Computed values

r2SCAN ΔSCF on r2SCAN+rVV10 geometries predicts that an F atom (in C4F5; bonded to C; F-C 1.39 Å; one of 3 alike) of reacted hexafluorobutadiene (split into F (on Ru) and C4F5 (on O and Ru)) on Ru(0001) slab with an ordered (2×2) overlayer of O adatoms in threefold hcp positions (¼ monolayer) (coverage 0.99 × 10¹⁴ cm⁻²) (remark: its lab check passed, but had no case like this; other products may be lower) has a core-level F 1s binding energy (from the Fermi level, calibrated to one measured line) of 685.26 eV.
LAK ΔSCF on r2SCAN geometries predicts that an added F atom (bonded to 2 Hf at 2.06 to 2.08 Å with an angle of 143°; 2.5 Å into the amorphous HfO2 from the electrode's outer plane) at interstitial F (2.5 Å into the amorphous HfO2 from the electrode's outer plane) in a stack of amorphous HfO2 film with TiN(001) top and bottom electrodes and 5.2 × 10¹⁴ cm⁻² of extra oxygen (remark: atoms' shifts narrowly missed their lab check; one small model of the interface; the stack has a lower, rebuilt form; includes a wider rearrangement of the stack; atoms move off their sites; the oxide's binding energies are probably too high) has a core-level F 1s binding energy (from the Fermi level, calibrated to one measured line) of 685.41 eV.
HSE06 ΔSCF on r2SCAN+rVV10 geometries predicts that a surface F atom (bonded to Al, and to Al of the adsorbate; 0.4 Å above the adsorbate-free surface's top heavy atom) beside intact adsorbed AlCl3 on amorphous Al2O3 with 7.2 F per nm² (coverage 0.90 per nm²) (remark: its lab check passed, but had no case like this; one small patch, and a learned potential made the glass; the surface is metastable, as it has a lower form; a bond of the surface opens) has a core-level F 1s binding energy (from the vacuum level of the adsorbate-free surface, calibrated to one measured line) of 693.78 eV.
RPBE ΔSCF on r2SCAN+rVV10 geometries predicts that an F atom (in F5W; bonded to W; one of 3 alike) of reacted WF6 (split into F5W (on Co and Si) and F (on Si)) on bare CoSi2(111) slab whose topmost trilayer is Si–Co–Si (coverage 0.91 × 10¹⁴ cm⁻²) (remark: its lab check passed, but had no case like this; other products may be lower) has a core-level F 1s binding energy (from the Fermi level, calibrated to one measured line) of 684.91 eV.
PBEsol ΔSCF on r2SCAN+rVV10 geometries gives an F atom (in F4Mo; bonded to Mo; one of 3 alike) of reacted MoF6 (split into F4Mo (on Mo and O) and 2 × F (on Mo)) on Mo(110)-(2×1) with 0.5 ML of O in threefold hollow sites (coverage 0.89 × 10¹⁴ cm⁻²) (remark: its lab check passed, but had no case like this; other products may be lower) a core-level F 1s binding energy (from the Fermi level, calibrated to one measured line) of 683.87 eV.
RPBE ΔSCF on r2SCAN+rVV10 geometries predicts that an F atom (bonded to C; one of 3 alike) of intact adsorbed CF3COOH on bare Ir(111) surface (coverage 0.98 × 10¹⁴ cm⁻²) (remark: its lab check passed, but had no case like this) has a core-level F 1s binding energy (from the Fermi level, calibrated to one measured line) of 686.88 eV.
HSE06 ΔSCF on r2SCAN+rVV10 geometries gives an F atom (bonded to Hf; one of 4 alike) of intact adsorbed HfF4 on α-cristobalite SiO2(101) with 2.4 OSiMe3 and 2.4 OH per nm² (coverage 0.61 per nm²) (remark: its lab check passed, but had no case like this; one of several forms of this termination) a core-level F 1s binding energy (from the vacuum level of the adsorbate-free surface, calibrated to one measured line) of 690.14 eV.
PBEsol ΔSCF on r2SCAN+rVV10 geometries predicts that an F atom (bonded to B, and to Ti of the surface; one of 2 alike) of intact adsorbed BF3 on TiSi2(001) (Strukturbericht C54, clean surface) (coverage 0.64 × 10¹⁴ cm⁻²) (remark: its lab check passed, but had no case like this; the thin slab distorts; the surface is metastable, as it has a lower form) has a core-level F 1s binding energy (from the Fermi level, calibrated to one measured line) of 686.17 eV.
PBEsol ΔSCF on r2SCAN+rVV10 geometries gives an F atom (bonded to Al of the surface; accepting an H bond from F, accepting 2 H bonds from N) of reacted F2 (split into HF (with H from the slab, with no bond to the surface) and F (on Al)) on AlN(0001) with NH3 adsorbed on a quarter of the first-layer Al atoms and NH2 on all the others (coverage 1.00 × 10¹⁴ cm⁻²) (remark: its lab check passed, but had no case like this; the slab has an unscreened polarization field; the slab's own field lowers the top's lines by roughly 0.55 eV against the substrate's; other products may be lower) a core-level F 1s binding energy (from the vacuum level of the adsorbate-free surface, calibrated to one measured line) of 689.61 eV.
HSE06 ΔSCF on r2SCAN+rVV10 geometries gives an F atom (in C2F3O2; bonded to C; one of 3 alike) of the adsorbed product of the step OH* + CF3COOH → O2CCF3* + H2O on monoclinic ZrO2(-111) hydroxylated to 4.5 bridged OH groups/nm² (coverage 0.75 × 10¹⁴ cm⁻²) (remark: its lab check passed, but had no case like this; the product may have lower forms) a core-level F 1s binding energy (from the vacuum level of the adsorbate-free surface, calibrated to one measured line) of 693.17 eV.
HSE06 ΔSCF on r2SCAN+rVV10 geometries predicts that an F atom (in C4F5; bonded to C; F-C 1.38 Å; one of 2 alike) of reacted hexafluorobutadiene (split into C4F5 (on Hf and O) and F (on Hf)) on pristine monoclinic HfO2(-111) (coverage 0.76 × 10¹⁴ cm⁻²) (remark: its lab check passed, but had no case like this; other products may be lower) has a core-level F 1s binding energy (from the vacuum level of the adsorbate-free surface, calibrated to one measured line) of 692.06 eV.
r2SCAN ΔSCF on HSE06 geometries predicts that an added F atom (bonded to 1 Si at 1.63 Å and 1 Hf at 2.33 Å with an angle of 125°; 0.1 Å into the amorphous HfO2 from the interface) at an O vacancy with added F (charge +1; 0.1 Å into the amorphous HfO2 from the interface) in a stack of amorphous SiO2 capped with amorphous HfO2 (remark: atoms' shifts narrowly missed their lab check; one small model of the interface) has a core-level F 1s binding energy (from the valence band maximum of amorphous HfO2, calibrated to one measured line) of 686.12 eV.